DFT results

r2SCAN+D3(BJ) predicts that Mo1 S4 Te4 W3 in Pm, #6 (remark: doubtful) has a density of states within about 0.4 eV of the Fermi level of 0.243 states/eV per atom.
B3LYP predicts that a neutral Se vacancy (next to 3 Ge and 3 Sn) in SnGe3Se2Te2 in R3m (32-atom cell) has a calculated gap between filled and empty levels of 0.564 eV.
DFT (PBEsol) gives Mo1 W3 in I4/mmm, #139 (biaxially strained by +1% in the (001) plane) a lattice constant a of 4.494 Å and a lattice constant c of 6.244 Å.
PW91 gives a (110)-cut slab of Ga1 P1 (ca. 12 Å thick) an electron affinity of 3.98 eV.
DFT (PBE) predicts that the (10-10) surface of Hf2ZrC3 in P-3m1 (5.7 Å film) has a surface energy of 3.78 J/m2.
DFT (LDA) gives a (100) slab of Ge4 Si1 in C2/m, #12 (hydrogen-terminated film, 11.4 Å thick) a distance between the film's outermost nuclei other than H of 10.18 Å and a shortest distance between two atoms other than H of 2.370 Å.
DFT (PBE) predicts that rutile VO2 in P4_2/mnm, #136 has a density of states within about 0.2 eV of the Fermi level of 0.484 states/eV per atom, a spin polarisation near the Fermi level of 91.77 % and a largest spin moment on one atom of 1.039 μB.
PBE+D3(BJ) predicts that a neutral Ga vacancy (site 1 of 4) in Ga4Te2SeS in P3m1 (32-atom cell, from the pure elements) has a formation energy of 1.84 eV.
DFT (PBEsol) gives zinc on the aluminum site (Zn_{Al}) (site 1 of 3) in Al3 Ga1 O6 in R3, #146 (substituted fraction x = 1/12) a net spin moment of the cell of 0.999 μB and a largest spin moment on one atom of 0.117 μB.
DFT (PBE) gives a (110)-cut slab of In1 Sb1 (ca. 9 Å thick, outermost antimony exchanged for arsenic) an ionization energy of 4.72 eV.
DFT (r2SCAN) gives Al4 As3 P1 in R3m, #160 a lattice constant a of 3.978 Å and a lattice constant c of 38.96 Å.
DFT (PBEsol) predicts that a (10-10) slab of Al2 Cu1 in P-3m1, #164 (film 12.3 angstroms in thickness) has a work function of 4.12 eV.
PBEsol+D3(BJ) gives a neutral Ga-on-P antisite in GaAlP2 in P-4m2 (32-atom cell) (remark: doubtful: the moment doesn't fit the electron count, so bands are partly filled on this k-mesh) a net spin moment of the cell of 0.889 μB and a largest spin moment on one atom of 0.119 μB.
DFT (PBEsol) predicts that In6AlGaN8 in Cm has a volume of 11.7 Å³/atom.
PBE+D3(BJ) gives iodine on the sulfur site (I_{S}) in Pt2 S1 Se1 Te2 in P3m1, #156 (substituted fraction x = 1/4) a lattice constant a of 3.903 Å, a lattice constant c of 9.911 Å, a mean distance from the doped site to its 3 nearest neighbours of 2.770 Å and a change in volume per atom of 4.605 %.
HSE06@PBE gives a (010) slab of Pb5 S4 Se1 in Immm, #71 (film 5.9 angstroms in thickness) an electron affinity of 2.66 eV.